First-principles data

Within r2SCAN+rVV10, RbLiHfSe3 in P2_1/m, #11 is found to have an electron effective mass m_n* (density of states) of 1.7 m_e, an effective density of states in the conduction band at 300 K of 5.6e+19 per cm³, an energy of the next conduction band above the lowest one of 0.31 eV, a m_h of 0.83 m_e, an effective hole mass for density of states calculations of 1.9 m_e and a 300 K effective density of valence-band states N_V of 6.5e+19 per cm³. Within r2SCAN+rVV10, K2TcBrCl5 in I4mm, #107 is found to have an electron effective mass m_n* (density of states) of 3.1 m_e, an effective density of states in the conduction band at 300 K of 1.4e+20 per cm³, an energy of the next same-spin conduction band above the lowest conduction band of 0.09 eV, a m_h of 2.2 m_e, an effective hole mass for density of states calculations of 3.4 m_e and a 300 K effective density of valence-band states N_V of 1.6e+20 per cm³. AgBi2CuO2Se2 in P-4m2 was studied in r2SCAN meta-GGA, where its electron effective mass m_n* (density of states) equals 0.24 m_e, its effective density of states in the conduction band at 300 K equals 2.9e+18 per cm³, its energy of the next conduction band above the lowest one equals 0.23 eV, its m_h equals 0.72 m_e, its effective hole mass for density of states calculations equals 2.5 m_e and its 300 K effective density of valence-band states N_V equals 1e+20 per cm³. cubic perovskite CsCdBr3 in Pm-3m was studied in r2SCAN+rVV10, where its electron effective mass m_n* (density of states) equals 0.19 m_e, its effective density of states in the conduction band at 300 K equals 2.1e+18 per cm³, its energy of the next conduction band above the lowest one equals 4.14 eV, its m_h equals 1.2 m_e, its effective hole mass for density of states calculations equals 6.3 m_e and its 300 K effective density of valence-band states N_V equals 4e+20 per cm³. CuCoP2O7 in P1, #1 was studied in r2SCAN+U, where its electron effective mass m_n* (density of states) equals 13 m_e, its effective density of states in the conduction band at 300 K equals 1.1e+21 per cm³, its energy of the next same-spin conduction band above the lowest conduction band equals 2.34 eV, its m_h equals 7.3 m_e, its effective hole mass for density of states calculations equals 9.5 m_e and its 300 K effective density of valence-band states N_V equals 7.3e+20 per cm³. Within r2SCAN meta-GGA, NaHg2IO6 in R-3, #148 is found to have an electron effective mass m_n* (density of states) of 0.31 m_e, an effective density of states in the conduction band at 300 K of 4.3e+18 per cm³, an energy of the next conduction band above the lowest one of 2.31 eV, a m_h of 2.5 m_e, an effective hole mass for density of states calculations of 3.9 m_e and a 300 K effective density of valence-band states N_V of 2e+20 per cm³. Within r2SCAN meta-GGA, Na2ScCrS4 in P2/m, #10 is found to have an electron effective mass m_n* (density of states) of 1.9 m_e, an effective density of states in the conduction band at 300 K of 6.6e+19 per cm³, an energy of the next same-spin conduction band above the lowest conduction band of 0.30 eV, a m_h of 1.3 m_e, an effective hole mass for density of states calculations of 1.9 m_e and a 300 K effective density of valence-band states N_V of 6.8e+19 per cm³. Within r2SCAN meta-GGA, MgIrNbO6 in P4_2nm, #102 is found to have an electron effective mass m_n* (density of states) of 10 m_e, an effective density of states in the conduction band at 300 K of 8.1e+20 per cm³, an energy of the next same-spin conduction band above the lowest conduction band of 0.00 eV, a m_h of 6.1 m_e, an effective hole mass for density of states calculations of 9.9 m_e and a 300 K effective density of valence-band states N_V of 7.9e+20 per cm³. Within r2SCAN meta-GGA, Ca5P3F in P63/mcm is found to have an electron effective mass m_n* (density of states) of 3.7 m_e, an effective density of states in the conduction band at 300 K of 1.8e+20 per cm³, an energy of the next conduction band above the lowest one of 0.00 eV, a m_h of 0.23 m_e, an effective hole mass for density of states calculations of 0.24 m_e and a 300 K effective density of valence-band states N_V of 2.9e+18 per cm³. Within r2SCAN meta-GGA, dizinc titanate in C2/m, #12 is found to have an electron effective mass m_n* (density of states) of 2.4 m_e, an effective density of states in the conduction band at 300 K of 9.4e+19 per cm³, an energy of the next conduction band above the lowest one of 0.65 eV, a m_h of 1.7 m_e, an effective hole mass for density of states calculations of 3.3 m_e and a 300 K effective density of valence-band states N_V of 1.5e+20 per cm³. Within r2SCAN+rVV10, C4H20N18O2 in P-1, #2 is found to have an electron effective mass m_n* (density of states) of 6.3 m_e, an effective density of states in the conduction band at 300 K of 4e+20 per cm³, an energy of the next conduction band above the lowest one of 0.34 eV, a m_h of 5.5 m_e, an effective hole mass for density of states calculations of 5.4 m_e and a 300 K effective density of valence-band states N_V of 3.1e+20 per cm³. C20H14N4O4 in P-1 was studied in r2SCAN+rVV10, where its electron effective mass m_n* (density of states) equals 4.2 m_e, its effective density of states in the conduction band at 300 K equals 2.1e+20 per cm³, its energy of the next conduction band above the lowest one equals 0.16 eV, its m_h equals 2.3 m_e, its effective hole mass for density of states calculations equals 7.1 m_e and its 300 K effective density of valence-band states N_V equals 4.8e+20 per cm³.